{"formula": "MgCeNi2P2", "sg": "P-3m1", "xc": "DFT (PBEsol)", "density of states within about 0.2 eV of the Fermi level [states/eV per atom]": 0.596, "shear modulus (Hill average) [GPa]": 55.03, "Young's modulus (Hill average) [GPa]": 140.6, "elastic constant C11 [GPa]": 268.6, "elastic constant C12 [GPa]": 106.0, "elastic constant C13 [GPa]": 79.36}
{"formula": "VPt3", "sg": "P63/mmc", "case": "without spin polarization", "xc": "PBEsol+SOC", "density of states within about 0.2 eV of the Fermi level [states/eV per atom]": 1.123}
{"formula": "TiAl8", "sg": "I4/mmm", "xc": "MS2", "density of states within about 0.2 eV of the Fermi level [states/eV per atom]": 0.530}
{"formula": "Pt3Ni3Cd2", "sg": "Pmmm", "case": "FM spin arrangement", "xc": "BLYP", "density of states within about 0.2 eV of the Fermi level [states/eV per atom]": 0.906, "spin polarisation near the Fermi level [%]": -32.71, "largest spin moment on one atom [μB]": 0.498}
{"formula": "Ti2PdNiSi4", "sg": "Pm", "case": "uniaxial strain ∥ [010]: -3.6%, transverse dimensions constant", "xc": "rev-vdW-DF2", "density of states within about 0.2 eV of the Fermi level [states/eV per atom]": 0.395}
{"formula": "Lu2TeS", "sg": "R3m", "xc": "DFT-LDA", "density of states within about 0.2 eV of the Fermi level [states/eV per atom]": 0.143, "energy relative to the R-3m structure [meV/atom]": -37.91}
{"formula": "Hg3PbTe4", "sg": "Pm-3m", "xc": "SCAN", "density of states within about 0.2 eV of the Fermi level [states/eV per atom]": 0.572}
{"formula": "ZrNiAuSi2", "sg": "I-4m2", "case": "in the unit cell of ZrNiCuSi2", "xc": "AM05", "density of states within about 0.2 eV of the Fermi level [states/eV per atom]": 0.332}
{"formula": "Y3Zn2Ga", "sg": "P-3m1", "case": "biaxial ε_∥ = +0.8%, (0001) plane", "xc": "AM05", "density of states within about 0.2 eV of the Fermi level [states/eV per atom]": 0.899}
{"formula": "rock-salt indium(III) arsenide", "case": "pressurized to 2 GPa", "xc": "MS1", "density of states within about 0.2 eV of the Fermi level [states/eV per atom]": 0.534, "mean Fermi velocity [10⁵ m/s]": 8.820}
{"formula": "Pt3Se2", "sg": "R32", "xc": "SCAN+rVV10", "density of states within about 0.2 eV of the Fermi level [states/eV per atom]": 0.332}
{"formula": "FeAg8", "sg": "I4/mmm", "xc": "PBEsol+SOC", "density of states within about 0.2 eV of the Fermi level [states/eV per atom]": 0.729, "largest spin moment on one atom [μB]": 3.018, "largest orbital moment on one atom, in size [μB]": 0.146}
{"formula": "Ti2SiGe", "sg": "Pmmm", "xc": "DFT-LDA", "density of states within about 0.2 eV of the Fermi level [states/eV per atom]": 0.573, "mean Fermi velocity [10⁵ m/s]": 3.832}
{"formula": "NaCu2LaP2", "sg": "P-3m1", "xc": "HSE06 hybrid DFT", "density of states within about 0.2 eV of the Fermi level [states/eV per atom]": 0.060}
{"formula": "Hf2Ti2NbN5", "sg": "R-3m", "xc": "rev-vdW-DF2", "density of states within about 0.2 eV of the Fermi level [states/eV per atom]": 0.348}
{"formula": "V2Re2C3", "sg": "C2/m", "xc": "MS2", "density of states within about 0.2 eV of the Fermi level [states/eV per atom]": 0.465}
{"formula": "infinite-layer YNiO2", "xc": "DFT (PBEsol)", "density of states within about 0.2 eV of the Fermi level [states/eV per atom]": 0.318, "mean Fermi velocity [10⁵ m/s]": 5.000, "spin polarisation near the Fermi level [%]": -6.34}
{"formula": "Ca4NiPd3Zn2", "sg": "C2", "xc": "HSE06 hybrid DFT", "density of states within about 0.2 eV of the Fermi level [states/eV per atom]": 0.338}
{"formula": "Nb3Cr", "sg": "Immm", "xc": "HSE06 hybrid DFT", "density of states within about 0.2 eV of the Fermi level [states/eV per atom]": 0.736, "mean Fermi velocity [10⁵ m/s]": 4.803, "energy relative to the C2/m structure [meV/atom]": 7.01}
{"formula": "ZrGaSn2", "sg": "I4/mmm", "xc": "r2SCAN meta-GGA", "density of states within about 0.2 eV of the Fermi level [states/eV per atom]": 0.638, "mean Fermi velocity [10⁵ m/s]": 4.830}
{"formula": "ZnPbO3", "sg": "R32", "xc": "AM05", "density of states within about 0.2 eV of the Fermi level [states/eV per atom]": 0.249}
{"formula": "K2Au", "sg": "P6/mmm", "xc": "LAK", "density of states within about 0.2 eV of the Fermi level [states/eV per atom]": 0.375, "mean Fermi velocity [10⁵ m/s]": 6.382}
{"formula": "Ba2Cu4Sn3Bi", "sg": "P-4m2", "xc": "DFT-LDA", "density of states within about 0.2 eV of the Fermi level [states/eV per atom]": 0.459}
{"formula": "Mg2Au2Ga", "sg": "Immm", "case": "under biaxial strain of +3% in the (010) plane, other dimensions fixed", "xc": "mBEEF", "density of states within about 0.2 eV of the Fermi level [states/eV per atom]": 0.298, "energy relative to the unstrained cell [meV/atom]": 20.69, "mean in-plane stress, positive in tension [GPa]": 5.479}
{"formula": "BaLaPd2P2", "sg": "P-3m1", "case": "-3.6% biaxial strain in the (0001) plane", "xc": "SG4", "density of states within about 0.2 eV of the Fermi level [states/eV per atom]": 0.305, "energy relative to the unstrained cell [meV/atom]": 42.04, "mean in-plane stress, positive in tension [GPa]": -8.732}
{"formula": "SeTe", "sg": "C2/m", "case": "-2% biaxial strain in the (001) plane", "xc": "optPBE-vdW", "density of states within about 0.2 eV of the Fermi level [states/eV per atom]": 0.298, "mean Fermi velocity [10⁵ m/s]": 7.559, "energy relative to the unstrained cell [meV/atom]": 4.516, "mean in-plane stress, positive in tension [GPa]": -1.158}
{"formula": "Hf2NbMo3", "sg": "R-3m", "case": "under biaxial strain of +2% in the (0001) plane, other dimensions fixed", "xc": "HSE06 hybrid DFT", "density of states within about 0.2 eV of the Fermi level [states/eV per atom]": 0.477, "energy relative to the unstrained cell [meV/atom]": 20.06, "mean in-plane stress, positive in tension [GPa]": 8.446}
{"formula": "Au3Ag4Si", "sg": "P4/mmm", "case": "pressurized to 9 GPa", "xc": "r2SCAN meta-GGA", "density of states within about 0.2 eV of the Fermi level [states/eV per atom]": 0.270}
{"formula": "Ag2HgSiSe3Te", "sg": "Cm", "case": "biaxial ε_∥ = +1.5%, (010) plane", "xc": "DFT-LDA", "density of states within about 0.2 eV of the Fermi level [states/eV per atom]": 0.066}
{"formula": "W2RuAg", "sg": "Pmm2", "case": "at 4 GPa", "xc": "DFT (PBEsol)", "density of states within about 0.2 eV of the Fermi level [states/eV per atom]": 0.715, "mean Fermi velocity [10⁵ m/s]": 3.986}
{"formula": "YRu", "sg": "Pm-3m", "xc": "MN12-SX", "density of states within about 0.2 eV of the Fermi level [states/eV per atom]": 0.460, "mean Fermi velocity [10⁵ m/s]": 9.938}
{"formula": "ZrSi2", "sg": "Cmcm", "case": "at 5 GPa", "xc": "rSCAN", "density of states within about 0.2 eV of the Fermi level [states/eV per atom]": 0.209}